formula  system  functional  remark  quadrupole coupling eQVzz/h of ⁶⁹Ga [MHz]  net spin on the atom (in its Voronoi cell) [electrons]
GaN  vacancy-F pair (V_{Ga}–F_{i}), charge +1, spin 3/2, about C3v symmetry, nucleus: Ga with 4 N at 1.94 to 1.96 Å, 4.71 Å from the atom with the most spin, mean of 6 alike  DD-PBE0 on HSE06 geometries  a state with opposed spins is lower; the ground state is unsure  2.35  0.003